- monoclinic BrCdPZn (Cm, monoclinic), constrained to the FeZnPBr lattice: DFT-PBE average DOS within approximately ±0.4 eV of the Fermi level 0.151 states/eV per atom
- tetragonal AgCo<sub>2</sub>Ni (P4mm, tetragonal), constrained to the FeCo<sub>2</sub>Ni lattice: DFT-PBE computed energy band gap 0.00 eV